Within PBE, a neutral Al vacancy (site 5 of 5) in Al5N2PAs2 [R3m] (30-atom cell) is found to have a calculated HOMO-LUMO gap of 0.000 eV.

The (100) facet of CeP2Rh2 [P4/nmm] (4.1 Å thick film) was studied in MS2 (remark: doubtful: it includes the strain energy of another functional's geometry), where its surface energy equals 1.39 J/m2.